Calculations on the band of the O-H stretch of weakly hydrogen-bonded OH bonded to Si (the lower in wavenumber of 2 such; 2 modes per cell) at the reacting site before the step Ru(chd)(CO)3 → Ru(chd)(CO)2* + CO (chd = 1,3-cyclohexadiene) on hydroxylated α-cristobalite SiO2(101) (single silanols, 4.9 OH/nm²) (1.6 nm² cell) with r2SCAN+rVV10 (remark: such values missed their lab check in r2SCAN+rVV10) yield a harmonic wavenumber (intensity-weighted mean) of 3697 cm-1 and a harmonic wavenumber with D in place of H of 2693 cm-1.